First-principles data

| Compound | Symmetry | Case | Functional | Lowest zone-center optical phonon frequency (negative if imaginary) [cm^-1] |
|---|---|---|---|---|
| Y2AlSi2 | Immm | -1% biaxial strain in the (001) plane | r2SCAN | 149.1 |